## AuCu3-type YPt3
HSE06 results
lattice constant a: 4.086 Å
lab value: a = 4.075 Å (ordered Cu3Au type)